First-principles data

| Crystal | Space group | Case | Theory | Result |
|---|---|---|---|---|
| hafnium platinum sulfide (HfPtS4) | P-3m1 | - | r2SCAN+D3(BJ) | lowest optical phonon at the zone centre (negative if imaginary) 27.17 cm⁻¹; mean lattice thermal conductivity at 300 K 39.95 W/(m K); lattice thermal conductivity across the c axis at 300 K 59.04 W/(m K); mean lattice thermal conductivity at 300 K with a single isotope of each element 41.01 W/(m K) |
| δ-Pd2Al3 | - | at p = 4.5 GPa | DFT (r2SCAN) | lowest optical phonon at the zone centre (negative if imaginary) 157.5 cm⁻¹ |
| Ga3 In2 P4 Sb1 | R3m | (0001) biaxial strain, ε = -1.6% | SOGGA | lowest optical phonon at the zone centre (negative if imaginary) 35.35 cm⁻¹ |
| Ge3 Pb1 Si2 | P3m1 | keeping the SnSi2Ge3 lattice | DFT (PBEsol) | lowest optical phonon at the zone centre (negative if imaginary) 21.42 cm⁻¹ |
| Ba3STe2 | P-3m1 | - | PET-OMat-S (machine-learned potential) | lowest optical phonon at the zone centre (negative if imaginary) 51.32 cm⁻¹ |
| hcp elemental iron | P63/mmc | (11-20) biaxial strain, ε = -0.75% | EAM (force field) | lowest optical phonon at the zone centre (negative if imaginary) 111.7 cm⁻¹ |
| intermetallic ScPt2Ag | P4/mmm | - | DFT (PBEsol) | lowest optical phonon at the zone centre (negative if imaginary) 98.64 cm⁻¹ |
| gallium yttrium nitride (Ga3YN4) | R3m | - | DFT (PBEsol) | lowest optical phonon at the zone centre (negative if imaginary) 41.25 cm⁻¹; mean electronic relative permittivity 6.999; long-wavelength refractive index (mean over directions) 2.646 |
| TaPtGa | F-43m | - | PET-OMAD-S (machine-learned potential) | lowest optical phonon at the zone centre (negative if imaginary) 175.6 cm⁻¹ |
| Ge1 Hf2 N4 | I-42d | -1.2% axial strain in the [001] direction | DFT (r2SCAN) | lowest optical phonon at the zone centre (negative if imaginary) 81.96 cm⁻¹; mean electronic relative permittivity 6.898; long-wavelength refractive index (mean over directions) 2.626; birefringence (extraordinary less ordinary index) 0.086 |
| intermetallic ZrTiW4Mo6 | C2/m | - | DFT (r2SCAN) | lowest optical phonon at the zone centre (negative if imaginary) 116.4 cm⁻¹ |
| vanadium bismuth oxide (VBiO5) | C2/c | (001) biaxial strain, ε = -0.75% | DFT (PBEsol) | lowest optical phonon at the zone centre (negative if imaginary) 29.03 cm⁻¹ |
| ordered Ge0.875Si0.125 | Cm | - | Tersoff (force field) | lowest optical phonon at the zone centre (negative if imaginary) 113.0 cm⁻¹ |
| Cu3Au-type Ni3In | - | - | hybrid DFT (HSE06) | lowest optical phonon at the zone centre (negative if imaginary) 147.2 cm⁻¹ |
| PO2 | Im-3 | - | rVV10 | lowest optical phonon at the zone centre (negative if imaginary) 64.50 cm⁻¹ |
| intermetallic Fe2Pd3Ni | C2/m | - | DFT (PBEsol) | lowest optical phonon at the zone centre (negative if imaginary) 108.6 cm⁻¹ |
| NaAlI4 | I-4 | - | DFT (PBEsol) | lowest optical phonon at the zone centre (negative if imaginary) 18.43 cm⁻¹ |
| CaAuZn2Ge | I4mm | - | HSE12s | lowest optical phonon at the zone centre (negative if imaginary) 73.98 cm⁻¹ |
| hafnium ruthenium nitride (Hf2RuN3) | Immm | - | PET-MAD-S 1.6 (machine-learned potential) | lowest optical phonon at the zone centre (negative if imaginary) -131.5 cm⁻¹ |
| TiCuAl3 | P3m1 | - | EAM (force field) | lowest optical phonon at the zone centre (negative if imaginary) 90.50 cm⁻¹ |
| tungsten vanadium carbide (WV2C2) | R-3m | - | DFT (PBEsol) | lowest optical phonon at the zone centre (negative if imaginary) 172.1 cm⁻¹ |
| Ge1 O4 Ti1 | I-4m2 | (110) biaxial strain, ε = -1.2% | hybrid DFT (HSE06) | lowest optical phonon at the zone centre (negative if imaginary) 192.6 cm⁻¹ |
| intermetallic WMo5 | C2/m | - | EAM (force field) | lowest optical phonon at the zone centre (negative if imaginary) 147.0 cm⁻¹ |
| lithium hexafluoroantimonate(V) (LiSbF6) | Fm-3m | - | DFT (r2SCAN) | lowest optical phonon at the zone centre (negative if imaginary) -51.29 cm⁻¹; mean electronic relative permittivity 1.863; long-wavelength refractive index (mean over directions) 1.365; birefringence (extraordinary less ordinary index) 0.000 |